Q: What does r2SCAN+U give for Cl2Fe2O4Sr3 (I4/mmm)?
A: The computed band gap after filling with fluorine is 1.47 eV.